DFT results

α-cristobalite SiO₂(101) slab bearing 4.9 single silanols (≡Si-OH) per square nanometer of surface, band of the C-H stretch of CH2 bonded to C and N (the lower in wavenumber of 2 such; one mode per cell) at the reacting site before the step O-Hf(NEtMe)(OH)2* + H2O → O-Hf(OH)3* + HNEtMe (earlier: Hf(NEtMe)4 binds at O-H and loses NEtMe as HNEtMe, then H2O replaces the grafted group's NEtMe with OH, releasing HNEtMe (twice)), computational cell 1.6 nm² in area / GGA-PBEsol / mean bond length ⟨r⟩ of the stretching bonds: 1.113 angstrom